Computed values

Formula	Space group	Method	Energy of mixing from HfTi3O8 and ZrTi3O8 in the Cm structure [meV/atom]
Ti6ZrHfO16	P1, no. 1	DFT-PBE	0.215